Crystal  Space group  Theory  Remark  Result
Li₂CuS₂  I4̄  PBE+D3(BJ)  doubtful  density of states N(E) averaged over approximately EF ± 0.4 eV 0.591 states/eV per atom
B₄Al₄N₅P₃  Pm  PBE  -  density of states N(E) averaged over approximately EF ± 0.4 eV 0.138 states/eV per atom
Ti₄Ni₃P₈  P4̄m2  PBE  -  density of states N(E) averaged over approximately EF ± 0.4 eV 0.464 states/eV per atom
W₃MoS₄Te₄  Pm  LDA  -  density of states N(E) averaged over approximately EF ± 0.4 eV 0.320 states/eV per atom
MgCd₃Sn₂O₆  P3m1  revTPSS  -  density of states N(E) averaged over approximately EF ± 0.4 eV 0.145 states/eV per atom
Al₃Ta₃As₈  P6̄  r2SCAN+rVV10  -  density of states N(E) averaged over approximately EF ± 0.4 eV 0.318 states/eV per atom
MgMn₄O₈  R3̄m  MS2  -  density of states N(E) averaged over approximately EF ± 0.4 eV 0.222 states/eV per atom; spin polarization near EF -100 %; maximum atom-resolved spin moment 2.388 Bohr magnetons
TaSi₅C₆  P3m1  PBEsol  -  density of states N(E) averaged over approximately EF ± 0.4 eV 0.186 states/eV per atom